Within r²SCAN+SOC, electrons in Bi2Si3O9 in P6_3/m is found to have a Seebeck coefficient at 600 K and a carrier concentration of 1e+18 cm⁻³ of -651 μV/K, a Seebeck coefficient at 600 K and a carrier concentration of 1e+19 cm⁻³ of -453 μV/K, a Seebeck coefficient at 600 K and a carrier concentration of 1e+20 cm⁻³ of -260 μV/K and a Seebeck coefficient at 600 K and a carrier concentration of 1e+21 cm⁻³ of -96 μV/K.